Simulation summary

Within PW91, the (11-20) surface of δ-WN (P-6m2) (5.7 Å film) (remark: doubtful) is found to have a density of states within about 0.2 eV of the Fermi level of 0.355 states/eV per atom.